A silicon dopant on a carbon site (Si_{C}) (next to 2 Ge and 2 Sn) in SnGe5C2 in Cm (1 in 8) was studied in PET-MAD-S 1.6 (machine-learned potential), where its substitutional energy equals -0.68 eV.
Se substituting for Te (site 4 of 4) in TiGeTe4 in Cmc21 (1 in 24) was studied in rVV10, where its substitutional energy equals -0.34 eV.
Within r²SCAN, a lead dopant on an indium site (Pb_{In}) (site 5 of 8) in In8PAs7 in Cm (1 in 16) is found to have a substitutional energy of 1.36 eV.
Within GGA-PBEsol, a niobium dopant on a titanium site (Nb_{Ti}) (8-fold site) in Ti5Ge3 in P63/mcm (1 in 20) is found to have a substitutional energy of 0.39 eV.
Within r²SCAN, Zn substituting for Sn (site 1 of 2) in AuAg12Sn3 in Amm2 (1 in 6) is found to have a substitutional energy of -0.03 eV.
P substituting for S in CuAu-ordered CuInS2 in P-4m2 (1 in 16) was studied in r2SCAN+SOC (remark: doubtful: it includes the strain energy of another functional's geometry), where its substitutional energy equals 1.28 eV.
Within GGA-PBEsol, Cs substituting for Rb in Rb2PdI6 in Fm-3m (1 in 8) is found to have a substitutional energy of -0.23 eV.
A ruthenium dopant on an iridium site (Ru_{Ir}) in Cs3IrO4 in I4/mmm (1 in 4) was studied in r2SCAN+rVV10 (remark: doubtful: it includes the strain energy of another functional's geometry), where its substitutional energy equals 0.15 eV.
A zinc dopant on an aluminum site (Zn_{Al}) (site 1 of 2) in MgFeRh4Al2 in P4/mmm (1 in 8) was studied in MACE-MPA-0 (machine-learned potential), where its substitutional energy equals 1.47 eV.
Cr substituting for Pt (next to 6 Se) in Pt4S4Se3Te in P3m1 (1 in 12) was studied in SevenNet-0 (machine-learned potential) (remark: doubtful: it includes the strain energy of another functional's geometry), where its substitutional energy equals -0.22 eV.
Within r²SCAN, a nitrogen dopant on a sulfur site (N_{S}) (3-fold site) in MgTi4S8 in R-3m (1 in 32) is found to have a substitutional energy of 0.70 eV.
Within r2SCAN+SOC, Ti substituting for Sc in ScPt2Si2 in P4/nmm (1 in 8) (remark: doubtful: it includes the strain energy of another functional's geometry) is found to have a substitutional energy of 1.32 eV.